At the r²SCAN level, CuBiOTe in P4/nmm, no. 129 (remark: doubtful: the gap is so narrow that the bands may be crossed or inverted) shows a calculated minimum direct energy gap of 0.361 eV. At the PBE+D3(BJ) level, a neutral Te vacancy (site 3 of 3) in Zr2SeTe3 in P3m1 (24-atom cell, from the pure elements) shows an E_f of 1.58 eV. At the GGA-PBE level, ordered Sn₀.₂₅Ge₀.₂₅Si₀.₅O₂ in C2, no. 5 shows a lattice parameter along the a axis of 7.292 Å, a b lattice parameter of 7.273 Å, a c of 7.361 Å, a D_calc of 3.195 g/cc, a mean NN distance of 1.674 Å and a Sn–neighbour distance averaged over the 4 closest atoms of 1.956 Å. At the MACE-MPA-0 (machine-learned potential) level, Pd₄Ni₂Si₃ in Amm2, no. 38 shows an incompressibility of 169 GPa. At the r²SCAN level, Pb₃CdSeSTe₂ in P1, no. 1 shows a cell volume per atom of 29.7 Å^3/atom. At the rev-vdW-DF2 level, HfVS₄ in P3̄m1, no. 164 shows a D(E) averaged from about 0.4 eV below to about 0.4 eV above EF of 0.414 states/eV per atom, a spin polarisation in the vicinity of the Fermi level of 68.12 % and a maximum site-projected spin moment of 1.078 μB. At the GGA-PBEsol level, a Pb_Ga center (9-fold site) in Ti₅Ga₄ in P6₃/mcm, no. 193 (1 out of 16) shows a substitution energy E_sub of 0.77 eV. According to BLYP, the (001) surface of θ-Al2O3 in C2/m (22.0 Å film) has an electron affinity (EA) of 3.48 eV. Experiment gives Al2O3 (phase not stated) an electron affinity of 1.35 eV. According to DFT-LDA, the (001) face of Mn in Fm3̄m, no. 225 (film thickness 13.8 Å) (remark: doubtful) has a WF of 4.99 eV. Experiment gives Mn (I-43m) a work function of 4.1 eV (photoelectric). At the PBE+D3(BJ) level, a sheet of WSSe in P-3m1 (3 layers) (remark: doubtful) shows a VBM depth below vacuum of 5.19 eV. According to PET-OMat-S (machine-learned potential), a neutral V_In center in CuAu-ordered In₀.₅Ga₀.₅Sb (32-atom supercell, elemental reference states) has an E_f of 1.87 eV. According to SevenNet-0+D3(BJ) (machine-learned potential), Tl3Al3Se5Te in Cm has a polycrystalline shear modulus in the Voigt-Reuss-Hill approximation of 11.75 GPa, an E_Hill of 31.04 GPa, a highest phonon frequency at q = 0 for the cell used in the calculation of 383.0 cm⁻¹ and a Poisson's ratio νH in the Hill approximation of 0.321. According to HSE06@PBE, the (100) face of SnO₂ in I4̄, no. 82 (film thickness 10.0 Å) has an electron affinity (EA) of 5.92 eV. In the lab, SnO2 (P42/mnm) shows an electron affinity of 4.8 eV. According to r²SCAN, ordered Sn₀.₁₂₅Si₀.₃₇₅Ge₀.₅ in Fmm2, no. 42 has a D_calc of 4.447 g/cc, a mean NN distance of 2.414 Å, a lattice parameter along the a axis of 8.052 Å, a b lattice parameter of 8.062 Å, a c of 11.36 Å and a Sn–neighbour distance averaged over the 4 closest atoms of 2.592 Å. At the MACE-MPA-0 (machine-learned potential) level, a neutral Co vacancy in Co2NiSi6 in C2/m (36-atom cell, from the pure elements) shows an E_f of 2.70 eV. According to GGA-PBEsol, a neutral V_B center in LaRu₂Al₂B in P4/mmm, no. 123 (24-atom supercell, elemental reference states) (remark: doubtful: it includes the strain energy of another functional's geometry) has an E_f of 2.07 eV. At the GGA-PBE level, ordered Sn₀.₅Si₀.₅O₂ in Cc, no. 9 shows a Sn–neighbour distance averaged over the 4 closest atoms of 1.966 Å. At the MACE-MPA-0 (machine-learned potential) level, Cd₂YBiO₄Br₂ in Pm, no. 6 shows an incompressibility of 39 GPa. According to WC, the (001) face of MgO (film thickness 10.5 Å) (remark: doubtful: it includes the strain energy of another functional's geometry) has a surface energy per unit area of 0.98 J/m². Experiment gives it a surface energy of 1.2 J/m² (rock-salt, (001) face). According to PET-OMat-S (machine-learned potential), Y2InGa9N12 in P1 has a polycrystalline shear modulus in the Voigt-Reuss-Hill approximation of 68.08 GPa, an E_Hill of 176.2 GPa, a highest phonon frequency at q = 0 for the cell used in the calculation of 679.3 cm⁻¹, a mixing energy relative to InGa₃N₄ and YGa₃N₄ in the Pm structure of 0.248 meV/atom, a Poisson's ratio νH in the Hill approximation of 0.294 and a longitudinal sound speed in the polycrystalline material of 6.377 km s⁻¹. According to PET-OMat-S (machine-learned potential), the (11-20) surface of Al2NP in R3m (8.6 Å film) has a surface energy per unit area of 0.45 J/m². According to GFN1-xTB (tight binding), PbSi₂N₄ in Cc, no. 9 has a calculated bandgap of 1.46 eV. At the WC level, the (100) face of rutile TiO₂ in P4₂/mnm, no. 136 (film thickness 9.3 Å) shows an electron affinity (EA) of 5.41 eV. Experimentally, TiO2 (rutile, P42/mnm) has an electron affinity of 3.9 eV (approximate). According to PBE+D3(BJ), a Pb_Ge center in Si₄Ge₃C in P4̄3m, no. 215 (1 out of 12) (remark: doubtful: it includes the strain energy of another functional's geometry) has a substitution energy E_sub of 1.63 eV. At the GGA-PBEsol level, ordered Hf₀.₃₇₅Zr₀.₁₂₅Ti₀.₅Si in Pm, no. 6 shows a lattice parameter along the a axis of 6.689 Å, a b lattice parameter of 3.692 Å and a c of 10.18 Å. At the GGA-PBE level, ordered Si₀.₅Ge₀.₅O₂ in P2₁/c, no. 14 shows a Si–neighbour distance averaged over the 6 closest atoms of 1.831 Å. At the GGA-PBE level, BaSr₂Ti₃O₉ in P3̄m1, no. 164 shows an incompressibility of 167 GPa. According to PW91, GeSi₂ in P3m1, no. 156 has a calculated maximum gap around the Fermi energy of 0.541 eV and a calculated energy gap between occupied and unoccupied states of 0.541 eV. According to MACE-MPA-0 (machine-learned potential), ZrVSe4 in Pc has a cell volume per atom of 21.7 Å^3/atom. At the GGA-PBEsol level, CeB6 in Pm-3m shows a magnetization M of 0.08 μB/atom. At the DFT-LDA level, ordered Sc₀.₅Al₀.₂₅In₀.₂₅N in Pmm2, no. 25 shows a calculated bandgap of 1.12 eV. At the r²SCAN level, diamond (C) shows a lattice parameter along the a axis of 3.560 Å, a D_calc of 3.536 g/cc, a mean NN distance of 1.542 Å and a minimum pair distance r_min (H atoms omitted) of 1.542 Å. As measured, it has a = 3.57 Å (diamond, experimental reference value) and a density of 3.51 g/cm³ (diamond, type IIa).